First-principles data

With r²SCAN+rVV10, we obtain for amorphous Ta$_{27.3}$Al$_{1.7}$O$_{70.9}$ (remark: a learned potential made the glass) a dens. of 7.320 g/cm³, a Young's modulus of 93.5 GPa, an average cation CN of 5.53, an average bond length d$_{avg}$ of 1.949 Å and a formation energy per atom of -3.03 eV atom⁻¹.
With DFT-r2SCAN, we obtain for amorphous Hf78Zr12Ta10 oxide (remark: a learned potential made the glass) a static relative permittivity of 19.0.
Calculations on amorphous Zr$_{20.6}$Hf$_{14.9}$O$_{51.6}$N$_{12.9}$ with r²SCAN with HSE06's shift (remark: a learned potential made the glass) yield a computed Tauc gap of 3.73 eV and a refractive index at a wavelength of 633 nm of 2.322.
With r²SCAN with HSE06's shift, we obtain for amorphous germanium-tellurium-sulfur (17 at.% Ge, 30 at.% Te and 53 at.% S) (remark: a learned potential made the glass) a refractive index at a wavelength of 1550 nm of 2.720.
Calculations on amorphous antimony-tellurium-sulfur (24 at.% Sb, 53.2 at.% Te and 22.8 at.% S) with DFT-HSE06 (remark: a learned potential made the glass) yield a computed band gap excluding tail states of 1.31 eV.
Calculations on amorphous Ga45Sn29Zn26 oxide with r²SCAN+rVV10 (remark: a learned potential made the glass) yield a dens. of 5.864 g/cm³, a Young's modulus of 111 GPa, an average cation CN of 4.96, an average bond length d$_{avg}$ of 1.982 Å and a formation energy per atom of -1.82 eV atom⁻¹.
With r²SCAN with HSE06's shift, we obtain for amorphous silicon-antimony-tellurium-selenium (39 at.% Si, 19 at.% Sb, 11 at.% Te and 31 at.% Se) (remark: a learned potential made the glass) a refractive index at a wavelength of 1550 nm of 3.289.
With r²SCAN with HSE06's shift, we obtain for amorphous Ga$_{20}$Si$_{11.7}$Zn$_{7.4}$O$_{60.9}$ (remark: a learned potential made the glass) a refractive index at a wavelength of 633 nm of 1.753.
With r²SCAN+rVV10, we obtain for amorphous Zr$_{27.9}$Al$_{4.5}$Sc$_{2.1}$O$_{65.6}$ (remark: a learned potential made the glass) a dens. of 5.160 g/cm³, a Young's modulus of 140 GPa, an average cation CN of 6.21, an average bond length d$_{avg}$ of 2.098 Å and a formation energy per atom of -3.62 eV atom⁻¹.
With DFT-r2SCAN, we obtain for amorphous (Al$_{0.53}$Y$_{0.47}$)$_{2}$O$_{3}$ (remark: a learned potential made the glass) a static relative permittivity of 13.0.
Calculations on amorphous Al$_{13.5}$Ti$_{13.2}$Hf$_{6.8}$Zr$_{2.1}$O$_{64.4}$ with DFT-r2SCAN (remark: a learned potential made the glass) yield a static relative permittivity of 17.3.
Calculations on amorphous In$_{14.2}$Sn$_{13.4}$Al$_{9.7}$O$_{62.7}$ with DFT-r2SCAN (remark: a learned potential made the glass) yield a static relative permittivity of 14.4.
With r²SCAN with HSE06's shift, we obtain for amorphous Si$_{24.6}$Mg$_{14}$Y$_{3.8}$O$_{34.5}$N$_{23}$ (remark: a learned potential made the glass) a computed Tauc gap of 5.15 eV and a refractive index at a wavelength of 633 nm of 1.818.
With DFT-r2SCAN, we obtain for amorphous Al$_{23.3}$Y$_{15.5}$Sr$_{4.3}$O$_{45.5}$N$_{11.4}$ (remark: a learned potential made the glass) a static relative permittivity of 12.9.
With r²SCAN with HSE06's shift, we obtain for amorphous Al38Hf36La26 oxynitride with 20% N (remark: a learned potential made the glass) a computed Tauc gap of 4.17 eV and a refractive index at a wavelength of 633 nm of 2.062.
With r²SCAN+rVV10, we obtain for amorphous B$_{27.1}$Na$_{14}$Ba$_{5.6}$O$_{53.3}$ (remark: a learned potential made the glass) an average bond length d$_{avg}$ of 2.073 Å and a formation energy per atom of -2.56 eV atom⁻¹.
With r²SCAN+rVV10, we obtain for amorphous Hf$_{23.8}$Si$_{7.6}$Nb$_{1.7}$O$_{66.9}$ (remark: a learned potential made the glass) a dens. of 7.416 g/cm³, a Young's modulus of 127 GPa, an average cation CN of 5.74, an average bond length d$_{avg}$ of 2.022 Å and a formation energy per atom of -3.48 eV atom⁻¹.
Calculations on amorphous Hf38Al33Ta29 oxide with DFT-r2SCAN (remark: a learned potential made the glass) yield a static relative permittivity of 16.5.
With r²SCAN with HSE06's shift, we obtain for amorphous (Ti$_{0.64}$Zr$_{0.36}$)O$_{2}$ (remark: a learned potential made the glass) a computed Tauc gap of 4.12 eV and a refractive index at a wavelength of 633 nm of 2.349.
Calculations on amorphous Ta56Al30Si14 oxide with r²SCAN with HSE06's shift (remark: a learned potential made the glass) yield a computed Tauc gap of 4.83 eV and a refractive index at a wavelength of 633 nm of 1.914.
With DFT-r2SCAN, we obtain for amorphous (Hf$_{0.62}$Si$_{0.25}$Zr$_{0.13}$)O$_{2}$ (remark: a learned potential made the glass) a static relative permittivity of 13.3.
Calculations on amorphous In$_{16.3}$Sn$_{10.6}$Hf$_{5.7}$Zn$_{5.3}$O$_{62.2}$ with r²SCAN with HSE06's shift (remark: a learned potential made the glass) yield a refractive index at a wavelength of 633 nm of 2.068.
Calculations on amorphous Si$_{26}$Ta$_{6.1}$Y$_{4}$O$_{44.7}$N$_{19.2}$ with DFT-HSE06 (remark: a learned potential made the glass) yield a computed gap with tail states of 3.52 eV.
Calculations on amorphous Si55Al45 oxide with DFT-r2SCAN (remark: a learned potential made the glass) yield a static relative permittivity of 5.34.